{"compound": "Si(110), with one H on each top Si atom", "system": "etch step (*Si)(*SiH)2Si• + CH2F2(g) → (*Si)(*SiH)2SiF + CH2F(g) (the dangling bond taking F from CH2F2), 1.25 nm² cell", "method": "r2SCAN+rVV10", "interatomic distance between the newly bonded Si and F atoms in the product [Å]": 1.62}
{"compound": "V_N + F near the HfO2/GaN(0001) interface", "system": "at a depth of 1.5 Å in GaN, measured from interface 1 between its Ga face (0001) and HfO2", "method": "hybrid DFT (HSE06)", "remark": "one site in one model; this method missed its lab check", "isotropic HFCC (69Ga) of the atom with the largest spin population, charge state +1 [MHz]": 2282.9}
{"compound": "bare Ni(111)", "system": "ordered monolayer of the thiol C12H10S (R-SH → RS* + ½ H2, R = biphenyl-4-yl), 3.85 molecules per nm², 2 per cell", "method": "rev-vdW-DF2", "remark": "this kind of calculation missed its lab check; such changes were mostly too negative", "ΔΦ [eV]": -1.49}
{"compound": "amorphous Ga-Zn-O with Ga:Zn = 1:5", "system": "Zn atom (neighbours O at 1.92, 1.97 and 2.07 Å; H at 1.61 Å; nearest metal Zn at 2.76 Å; 1.61 Å from the defect) at interstitial H (charge -1; as H on metal; nearest metals Zn at 1.6 Å, Zn at 1.7 Å, Zn at 2.7 Å, Zn at 2.9 Å and Zn at 3.0 Å)", "method": "LAK on r2SCAN geometries", "remark": "such values missed their lab check; a learned potential made the glass; usually not the lowest form at this charge; includes a lasting rearrangement of the glass", "⁶⁷Zn quadrupole coupling C_Q (eQV_zz/h) [MHz]": 22.2, "ηQ": 0.32}
{"compound": "wet-etch step in which aqueous OH⁻ breaks the In-O bond of the In2O3 cluster model In(OH)2(H2O)-OIn(OH)2(H2O)", "system": "3 additional explicit water molecules, 1 M etchant, hydrolysis", "method": "ωB97M-V/C-PCM//B3LYP-D4", "remark": "this method missed its lab check; includes the metal's uptake of water; the metal may hold too few waters; forms with a further bridge, which can be much lower, were left out", "reactant-complex free energy at 25 °C, referenced to the free reactants [kJ/mol]": -98.1, "product-complex free energy at 25 °C, referenced to the free reactants [kJ/mol]": -71.1}
{"compound": "tungsten (W)", "space_group": "No. 229", "system": "O adatom on the (110) surface, step-site O bonded to 2 edge W, non-reconstructed (5 4 -1) slab, steps ∥ [1-11], 11.6 Å terraces, 8.2 Å of step per adsorbate", "method": "RPBE on rescaled PBEsol geometries", "remark": "not checked against measurements", "ΔE vs. lowest-energy terrace site [eV]": -0.45}
{"compound": "bixbyite In2O3", "space_group": "Ia-3", "system": "Ni migration by the interstitial mechanism, path: the lowest for long-range travel, charge +2", "method": "DFT (PBEsol)", "remark": "the supercell may bias an open shell's anisotropy; not checked against measurements", "strain derivative of the migration barrier for biaxial strain in the (001) plane (tensile positive), minimum over orientations [meV/%]": -91, "maximum ∂Em/∂ε_biax over orientations, (001) plane, tensile strain positive [meV/%]": -33, "smallest signed change in migration barrier per unit tensile strain over all orientations, uniaxial stress along [110] [meV/%]": -58, "maximum strain derivative of the migration barrier over orientations, uniaxial stress along [110] (tensile strain positive) [meV/%]": 25}
{"compound": "Si-Si bond-breaking attack of OH⁻(aq) on the Si(SiH3)F2-SiH3 cluster model of silicon", "system": "with 4 extra explicit water molecules and 1 M etchant, via an associative route", "method": "ωB97M-V/C-PCM//B3LYP-D4", "remark": "this method missed its lab check", "reactant-complex free energy at 25 °C, referenced to the free reactants [kJ/mol]": 15.1, "ΔG‡(TS1) relative to separated reactants (Si–O formation + 2 H transfers, 25 °C) [kJ/mol]": 25.4, "relative Gibbs energy of the intermediate adduct (25 °C, separated reactants taken as zero) [kJ/mol]": -58.6, "TS2 free energy referenced to the infinitely separated reactants (Si–Si bond rupture and H transfer, 25 °C) [kJ/mol]": -16.4, "product-complex free energy at 25 °C, referenced to the free reactants [kJ/mol]": -172.0}
{"compound": "the gas-phase dissociation PtCp2⁻ (rearranged) → PtCp⁻ + Cp", "method": "ωB97M-V//ωB97X-D3(BJ)", "remark": "not checked against measurements", "dissociation energy at 0 K [eV]": 3.15}
{"compound": "antimony interstitial in amorphous Hf41Si11N48", "system": "initial guess: largest voids, structure relaxed, mean across sites", "method": "PBEsol on r2SCAN geometries", "remark": "the same calculation in r2SCAN missed its lab check; a learned potential made the glass; single hops understate the barrier to diffusion", "single-hop diffusion barrier, easiest hop [eV]": 2.12, "transition-state solution energy for the easiest hop, relative to bulk antimony [eV]": 2.95}
{"compound": "rutile titania", "system": "substitutional nickel impurity at the titanium site, net magnetization 2 μB (q = +2), 1 μB (q = +1)", "method": "HISS", "remark": "the same atoms are lower as another defect; the spin is unsure; one charge is never the lowest (negative U); depends on the cell's size; such values missed their lab check", "energy released on relaxing charge state +2 from the equilibrium geometry of charge state +1 to its own [eV]": 1.30, "Huang–Rhys factor for lattice relaxation after the charge-state change +1 → +2, evaluated in charge state +2": 34, "energy of the effective phonon mode at charge +2, 1D configuration coordinate for the +2/+1 transition [meV]": 33, "energy released on relaxing charge state +1 from the equilibrium geometry of charge state +2 to its own [eV]": 1.18, "Huang–Rhys factor for lattice relaxation after the charge-state change +2 → +1, evaluated in charge state +1": 30, "energy of the effective phonon mode at charge +1, 1D configuration coordinate for the +2/+1 transition [meV]": 34}
{"compound": "ordered Mg0.125Zn0.875Se", "space_group": "No. 216", "system": "substitutional arsenic impurity at the selenium site, ordered-alloy host, Wyckoff position 16e, coordinated by 4 Zn atoms (mean bond length 2.47 Å)", "method": "hybrid DFT (HSE06)", "remark": "not checked against measurements", "highest stable charge q [e]": 1, "lower limit of the stable charge states [e]": -1}
{"compound": "CCF3(a) → CCF2(a) + F(a) on the Ir(100) facet", "method": "RPBE//rev-vdW-DF2", "remark": "not checked against measurements", "reaction energy at infinite separation of the adsorbed species [eV]": 0.43}
{"compound": "reaction 7 Al(CH3CH(CH2)CH3)3(g) + ZrCl4(g) → ZrAl3(s) + 4 Al(CH3CH(CH2)CH3)2Cl(g) + 13 CH3C(CH2)CH3(g) + 13/2 H2(g)", "method": "RPBE//rev-vdW-DF2", "remark": "this method missed its lab check, putting depositions too far uphill", "E_elec(products) − E_elec(reactants) [eV]": 4.81, "reaction free energy ΔG(T = 200 °C, pi = 1 bar for each gas) [eV]": -8.04, "reaction free energy ΔG(T = 300 °C, pi = 1 bar for each gas) [eV]": -10.33, "reaction free energy ΔG(T = 400 °C, pi = 1 bar for each gas) [eV]": -12.63}
{"compound": "zinc-blende ZnS", "space_group": "F-43m", "system": "interstitial K", "method": "DD-RSH-CAM", "remark": "a lower state may be missing; this method missed its lab check on levels", "ZPL position for hole capture by a center of charge 0 [eV]": 3.63, "E_rel (h⁺ capture at q = 0) [eV]": 0.90, "mean phonon energy ħω for hole capture at q = 0 [meV]": 24, "classical NMP hole-capture barrier (initial charge state 0) [eV]": 2.08, "free-to-bound emission peak (radiative hole capture, initial q = 0) [eV]": 2.73, "full width at half maximum of the emission band at 300 K for hole capture at charge 0 [eV]": 0.52}
{"compound": "w-aluminum nitride", "system": "substitutional phosphorus impurity at the aluminum site, net magnetization 1 μB (q = -1), 0 μB (q = -2)", "method": "DD-r2SCAN", "remark": "one charge is never the lowest (negative U)", "(−/2−) charge transition level above the VBM [eV]": 5.07, "(−/2−) charge transition level below the CBM [eV]": 1.57}